{"compound": "Si3N4/Si(111)", "system": "Si atom (bonded to 4 N at 1.71 to 1.76 Å; 3.2 Å from the defect's centre; 4.7 Å into the amorphous Si3N4 from the interface) at an N vacancy (charge +1; 3.6 Å into the amorphous Si3N4 from the interface) in a stack", "method": "HSE06 ΔSCF", "remark": "atoms' shifts narrowly missed their lab check; one small model of the interface; atoms move off their sites; the frozen core made Si's shifts 12% too large in test molecules; includes this model's interface dipole", "BE(Si 2p) − mean BE(Si 2p inside defect-free Si) [eV]": 3.44}
{"compound": "CH2CCH(CH2)O/Ir(100)", "method": "RPBE//rev-vdW-DF2", "remark": "the same calculation in rev-vdW-DF2 missed its lab check", "ΔEf (vs. CH4(g), H2O(g), H2(g)) [eV]": 5.10}
{"compound": "free-standing (001) slab of polar orthorhombic (Pca21) Hf0.5Zr0.5O2 with 6 cation layers", "system": "polar axis c, Hf and Zr in alternate planes, 1×2 cell, with 2 × (OH⁻ added on the positive face and H⁺ added on the negative face), doped with 1 Ba for Hf and 1 O vacancy per 53 Å² cell, dopants in the middle layers", "method": "PBEsol on r²SCAN+rVV10 geometries", "remark": "not checked against measurements; includes a rearrangement of a face", "solution energy per Ba from rock-salt (B1) BaO, precipitating monoclinic HfO2 [eV per Ba]": 0.237}
{"compound": "amorphous SiO2 with 4.1 F/nm²", "system": "etch step (*O)SiF3 + CF3(g) → *OCF3 + SiF3(g) (CF3• breaking the last Si-O back bond, from the O side; once the site has reacted with 1 HF), at a site where one Si atom starts bonded to F at 1.56, F at 1.56, F at 1.57, O at 1.60 Å, 1.45 nm² cell", "method": "RPBE//r²SCAN+rVV10", "remark": "not checked against measurements; one patch of a glass that a learned potential made; one site of one small amorphous model; the surface is metastable, as it has a lower form", "adsorption energy before reaction (negative if bound) [eV]": 0.29, "reaction energy at infinite separation of both reactants and products [eV]": 1.27, "E(adsorbed products) − E(separated reactants) [eV]": 1.99}